r²SCAN run on ordered In0.75Ga0.25N (space group Cm) finished: formation energy = -0.2 eV per atom
r2SCAN+rVV10 run on orthorhombic Li3PO4(101)/cubic BaSnO3(100) stack finished: ideal work of separation (W_sep) = 1.20 J/m², minimum atom–atom distance between film and substrate = 1.99 Å, interfacial dipole energy = 0.412 eV
r2SCAN+rVV10 with HSE06 band edges run on C2/m In2Ge2O7(010) on P42/mnm SnO2(110) finished: valence-band edge of the film above that of the substrate = 0.270 eV, conduction-band edge of the film above that of the substrate = 1.29 eV
r2SCAN+rVV10 with HSE06 band edges run on cubic ZrMo2(100) on an orthorhombic BaTiO3(010) substrate (remark: this method failed a lab check: a barrier's change between two metals on one substrate) finished: Schottky barrier Φ_n = 0.137 eV, Schottky barrier Φ_p = 3.38 eV
r2SCAN+rVV10 run on W(110)/β-gallia-type Ga2O3(100) interface finished: equilibrium interface separation d_eq = 1.85 Å
r2SCAN+rVV10 with HSE06 band edges run on rhombohedral Ni3C(01-12) on a tetragonal TeO2(101) substrate (remark: this method failed a lab check: a barrier's change between two metals on one substrate) finished: Schottky barrier Φ_n = 2.13 eV, Schottky barrier Φ_p = 2.00 eV
r2SCAN+rVV10 with HSE06 band edges run on Bi(0001)/LaInO3(100) interface finished: Schottky barrier Φ_n = 1.69 eV
r2SCAN+rVV10 run on tetragonal PrOCl(001)/tetragonal Cu2ZnSnSe4(100) stack finished: ideal work of separation (W_sep) = 0.295 J/m², minimum atom–atom distance between film and substrate = 3.29 Å, interfacial dipole energy = 0.498 eV
r²SCAN run on Sc5O2 (space group C2/c) finished: shear modulus of elasticity = 64 GPa, Young modulus = 160 GPa
r2SCAN+rVV10 with HSE06 band edges run on cubic KTaO3(110) grown on monoclinic Pb2O3(100) finished: valence-band edge of the film above that of the substrate = -1.46 eV, conduction-band edge of the film above that of the substrate = -0.0225 eV
r2SCAN+rVV10 run on R-3m RbLaO2(10-14) on P42/mnm TiO2(110) finished: ideal work of separation (W_sep) = 1.25 J/m², minimum atom–atom distance between film and substrate = 1.74 Å, interfacial dipole energy = -2.98 eV
an estimate of the branch point (r2SCAN+rVV10) run on Pb5Te4Se (space group I4/mmm) finished: branch-point energy relative to the valence band maximum = 0.28 eV